Computed values

- Ni3Sn4 (C2/m), Ni3Sn4-type structure, axes b < c < a, β = 105°, in tension along [100], other stresses relaxed: r2SCAN shortest interatomic distance d(Ni–Sn) at the highest stress for pairs that were neighbours before straining 2.58 Å, maximum Ni–Sn bond length at peak stress (bonds as defined in the unstrained crystal) 3.20 Å, shortest Ni–Ni bond length at peak stress among bonds present in the unstrained crystal 2.64 Å, length of the longest original Ni–Ni bond at the stress maximum 3.05 Å, shortest Sn–Sn bond length at peak stress among bonds present in the unstrained crystal 3 Å, length of the longest original Sn–Sn bond at the stress maximum 3.00 Å
- the reaction Al(iPr-amd)(C2H5)2* → Al(iPr-amd)(C2H5)* + C2H5* on Al/Cu-terminated η2-CuAl(001) (axes b < c < a), iPr-amd: N,N'-diisopropylacetamidinate: rev-vdW-DF2 (remark: this method missed its lab check; the barrier may be too low, as DFT didn't follow the whole path) reaction barrier measured from the adsorbed reactant 0.12 eV, transition-state energy relative to the gas-phase reactant -1.13 eV
- aqueous cleavage of the Si-Ge bond of Si(OH)-Ge at a corner of a ten-atom cage cut from silicon and capped with H, as on a (111) face, with Si elsewhere (a cluster model of SiGe) by water, 3 further explicit waters, in pure water, direct path with no adduct: ωB97M-V/C-PCM//B3LYP-D4 (remark: this method missed its lab check; the change with temperature is unreliable; ωB97M-V's barriers for Ge and SiGe are far above those from measured etch rates) common logarithm of the transition-state theory (TST) rate per bond per second in pure water at 80 °C -0.7, common logarithm of the transition-state theory (TST) rate per bond per second in pure water at 160 °C 0.2
- wurtzite ZnO with Sc on 12.5% of the cation sites and compensating vacancies on 6.25% of the cation sites, stress-free, one quasi-random Zn39Sc6O48 cell: LDA (remark: not checked against measurements) stiffened longitudinal acoustic velocity along c 5.79 km/s
- amorphous HfO2 surface at a coverage of 6.7 F atoms per nm², surface Hf atom (bonded to 5 O and F, and to C of the adsorbate; 3.3 Å below the adsorbate-free surface's top heavy atom) beside intact adsorbed AlEt3, coverage 0.84 per nm²: r2SCAN ΔSCF on r2SCAN+rVV10 geometries (remark: its lab check passed, but had no case like this; one small patch, and a learned potential made the glass; the surface is metastable, as it has a lower form; its calibration, in a metal, may not carry over; less sure for a transition metal in a compound) Hf 4f7/2 core ionization energy (relative to the vacuum level of the surface with no adsorbate, calibrated using one experimental peak) 22.61 eV
- TaC (Fm-3m), substrate-free layer, 2.23 nm thick, parallel to the (100) plane, 10 atomic layers, 300 K, current along [011]: r2SCAN (remark: not checked against measurements) G_ball/W 29.1 G₀/nm, ballistic conductance per unit cross-sectional area 1.01 ×10¹⁵ S/m², per-area ballistic conductance ratio (G/A)/(G/A)_bulk 0.940, σ/σ_bulk (same constant τ) 0.866
- the reaction SiH2Cl2* → SiH2Cl* + Cl* on Si-terminated tetragonal WSi2(112) precovered with 18.5 W per nm², 1.24 nm² cell: r2SCAN+rVV10//rev-vdW-DF2 (remark: the same calculation in rev-vdW-DF2 missed its lab check on clean surfaces' barriers; the layer is metastable; only an estimate, as no saddle converged; it binds differently on the clean surface; further bonds break past the saddle) transition-state destabilization relative to the clean surface, both energies referenced to the gas (positive = less stable) -4.45 eV
- (101) surface of α-cristobalite SiO2 with 4.9 Q³ silanols/nm², band of the Ru-N stretch of NH2 bonded to N and Ru (mixed with the skeletal bend at NH bonded to N and Ru; one mode per cell) at the reacting site after the step O-Ru(EtCp)* + N2H4 → O-Ru(NHNH2)* + EtCpH (earlier: Ru(EtCp)(dmpd) binds at O-H and loses dmpd as Hdmpd; dmpd = 2,4-dimethylpentadienyl), 1.6 nm² cell: PBEsol (remark: the product may have lower forms) ⟨d⟩ of the stretching bonds 2.055 Å
- HF-modified AlN(0001) (8.0 HF adsorbed per nm², top Al initially 75% OH-capped and 25% H2O-capped), 1.00 nm² cell: r2SCAN+rVV10 (remark: a rebuilt layer, which a real surface needn't reach; from a provisional projection; the polar slab has an unscreened field; the starting surface has a lower form) initial mean ICOHP of intact Al–N backbonds, surface Al later bonded to 1 added F -5.79 eV, bond-averaged ICOHP for intact back bonds from surface Al with 1 added F to neighboring N, after modification -5.51 eV
- amorphous In-Zn mixed oxide with a molar In-to-Zn ratio of 1:1, In atom (with a share of the trapped electrons; neighbours O at 2.09, 2.38, 2.38, 2.39 and 2.48 Å; nearest metal Zn at 2.75 Å; 2.98 Å from the defect) at interstitial H (charge -1; as a hydroxyl; nearest metals Zn at 2.4 Å, Zn at 2.5 Å, Zn at 2.8 Å, Zn at 2.8 Å and Zn at 2.8 Å): r2SCAN ΔSCF (remark: not checked against measurements; a learned potential made the glass; it may ionize in a larger cell; metals trap two of the electrons, and in HSE06 such forms are almost never as stable as charge +1; without the cell's charged background, about 0.2 eV higher per unit of positive charge) In 3d XPS binding energy shift vs. the mean over In atoms in the defect-free film -0.54 eV
- gaseous ScH(OiPr)2⁺, doublet, rearranged, cation of: hydridodiisopropoxoscandium: ωB97X-D3(BJ) shortest Sc–H distance 2.859 Å, shortest Sc–O distance 1.801 Å
- Σ3 (112)[1-10] symmetric tilt grain boundary in CsCl-type NiAl, pulled along its normal at 0 K with the lateral lattice held, 44-site bicrystal 4.0 Å across at its narrowest with boundaries 13 Å apart, 450 eV cutoff, strain counted from the clean bicrystal's length, tension positive: RPBE (remark: not fully relaxed) normal stress at 16.5% strain 12.7 GPa, normal stress at 18% strain 14.1 GPa
- bare Mo(110), band of the twist of CH2 bonded to C and three Mo (mixed with the twist of CH2 bonded to C and two Mo; one mode per cell) at the reacting site after the step Et* → CH2=CH2* + H* (earlier: Et is adsorbed alone), 1.1 nm² cell: rev-vdW-DF2 (remark: not checked against measurements; the product may have lower forms) infrared intensity I⊥ (per cell, field perpendicular to the surface plane) 0.8 km/mol
- amorphous phase of In-Ga-Zn-O with 1:4:1 cation stoichiometry, O atom (bonded to 1 In and 2 Ga; 1.81 Å from the defect) at interstitial H (charge -1; as a hydroxyl; nearest metals Zn at 2.4 Å, Ga at 2.5 Å, Zn at 2.6 Å, Ga at 2.6 Å and In at 3.1 Å): r2SCAN (remark: not checked against measurements; a learned potential made the glass; metals trap two of the electrons, and in HSE06 such forms are almost never as stable as charge +1; includes a lasting rearrangement of the glass; without the cell's charged background, about 0.2 eV higher per unit of positive charge; with the core hole its sign may differ) O 1s binding energy shift in the initial-state approximation, relative to the O mean in the pristine film 0.17 eV, initial-state O 1s core-level shift (CLS) from the same atom's binding energy in the pristine structure 0.47 eV
- amorphous phase of In-Ga-Zn-O with 5:1:3 cation stoichiometry, O atom (bonded to 1 Ga and 2 Zn; 2.27 Å from the defect) at an O vacancy (charge +2; the missing O was bonded to 1 In and 3 Zn; nearest metals Zn at 2.2 Å, In at 2.2 Å, Zn at 2.3 Å, Zn at 2.3 Å and In at 2.8 Å): r2SCAN (remark: such values missed their lab check; a learned potential made the glass) ¹⁷O quadrupolar coupling constant C_Q 5.46 MHz, electric field gradient asymmetry parameter 0.14
- amorphous phase of In-Ga-Zn-O with 1:1:2 cation stoichiometry, Ga atom (bonded to 4 O; 3.47 Å from the defect) at an O vacancy holding one H (charge +1; as H on metal; the missing O was bonded to 2 Ga and 1 Zn; nearest metals Ga at 1.7 Å, Zn at 2.1 Å, Ga at 2.4 Å, Zn at 3.5 Å and Zn at 3.6 Å): r2SCAN (remark: not checked against measurements; a learned potential made the glass; without the cell's charged background, about 0.2 eV higher per unit of positive charge; with the core hole its sign may differ) Ga 1s binding energy shift in the initial-state approximation, relative to the Ga mean in the pristine film 0.21 eV, initial-state Ga 1s core-level shift (CLS) from the same atom's binding energy in the pristine structure 0.00 eV
- a-Al2O3 (7.2 OH/nm²), C atom (in a molecule with no bond to the surface; bonded to H, N and 2 C; one of 2 alike) of intact adsorbed SiH3(NiPr2), coverage 0.90 per nm²: HSE06 ΔSCF on r2SCAN+rVV10 geometries (remark: its lab check passed, but had no case like this; one small patch, and a learned potential made the glass; the surface is metastable, as it has a lower form) C 1s core ionization energy (relative to the vacuum level of the surface with no adsorbate, calibrated using one experimental peak) 290.97 eV
- entrance-channel complex of the gas-phase TaH2(CH3O)3 + AlH3 → TaH3(CH3O)2 + AlH2(CH3O) exchange reaction, singlet: r2SCAN-D4//ωB97X-D3(BJ) (remark: not checked against measurements) enthalpy minus the summed enthalpies of the isolated reactants, all at 298 K -153.7 kJ/mol
- amorphous InGaZnO4 with a surface OH density of 6.9 nm⁻², band of the O-H stretch of hydrogen-bonded OH bonded to Ga and In (one mode per cell) at the reacting site after the step O-AlCl2* + H2O → O-AlCl(OH)* + HCl (earlier: AlCl3 monomer binds at O-H and loses Cl as HCl), 1.2 nm² cell: PBEsol (remark: not checked against measurements; one small patch, and a learned potential made the glass; the product may have lower forms; rough, from few k-points) per-cell infrared absorption intensity summed over x and y in the surface plane 2600 km/mol
- sublimation Ga2(CH2SiMe3)4(OiPr)2(s) → Ga2(CH2SiMe3)4(OiPr)2(g) (CH2SiMe3 has SMILES C[Si](C)(C)[CH2-]), molecular crystal, space group P-1, 2 formula units per primitive cell, hypothetical packing copied from the In analogue: PBE0-D4//rev-vdW-DF2 (remark: the same calculation in rev-vdW-DF2 missed its lab check on differences between like compounds) static-lattice sublimation energy 141.0 kJ/mol, ΔH_sub(298 K) estimated as ΔE_static − 2RT 136.0 kJ/mol, van der Waals (D4) contribution to the static-lattice sublimation energy 167.0 kJ/mol
- rutile SnO2 (P4_2/mnm), pair made of N substituting for O and N substituting for O, charge 0, spin 1, about C2h symmetry, nucleus: O with 3 Sn at 2.06 to 2.08 Å, 2.92 Å from the atom with the most spin, mean of 4 alike: DD-PBE0 on HSE06 geometries isotropic ¹⁷O hyperfine constant A_iso -1.58 MHz, electron–nuclear dipolar coupling constant T for ¹⁷O (A∥ = A_iso + 2T) -1.79 MHz, ¹⁷O nuclear quadrupole coupling e²Qq/h 6.32 MHz, spin density integrated over the atom's Voronoi cell 0.020 electrons
- ordered Mg0.125Zn0.875Se (F-43m), C substituting for Se, an ordered alloy, on the 16e site with 3 Zn + 1 Mg neighbours at a mean 2.47 Å: r2SCAN with HSE06 band edges (remark: a further charge may be stable) q_min (lowest stable charge state) -2 e
- amorphous In-Ga mixed oxide with a molar In-to-Ga ratio of 2:1, In atom (bonded to 6 O; 3.72 Å from the defect) at an O vacancy holding one H (charge +1; as H on metal; the missing O was bonded to 2 In and 1 Ga; nearest metals Ga at 1.9 Å, In at 2.1 Å, In at 2.7 Å, In at 3.3 Å and In at 3.5 Å): r2SCAN (remark: not checked against measurements; a learned potential made the glass; without the cell's charged background, about 0.2 eV higher per unit of positive charge; with the core hole its sign may differ) In 1s binding energy shift in the initial-state approximation, relative to the In mean in the pristine film -0.17 eV, initial-state In 1s core-level shift (CLS) from the same atom's binding energy in the pristine structure 0.08 eV
- breaking of the silicon-hydrogen bond in Si(SiH3)(SnH3)(OH)-H (a molecular model of SiGeSn) by the F⁻ ion in water, 3 further explicit waters, etchant at 1 mol/L, associative path: ωB97M-V/SMD//B3LYP-D4 (remark: this method missed its lab check) Δ‡G at 25 °C (greatest increase from the reactants or any preceding local minimum) 88.1 kJ/mol, log10(k_Eyring/s⁻¹) per bond at 25 °C with 1 mol/L etchant -2.6, log k2 (Eyring, per bond, k2 in M⁻¹ s⁻¹, 25 °C, infinite dilution) -2.6